First-principles data

Crystal & Case & Theory & Remark & Segregation energy at the most stable site, relative to a substitutional site in bulk W (negative = favorable segregation) [eV] \\
\hline
Si segregated at the Σ9 (114)[1-10] symmetric tilt grain boundary in bcc W & area per solute atom of 0.85 nm² & DFT-PBEsol & the same calculation in r2SCAN missed its lab check & -1.56 \\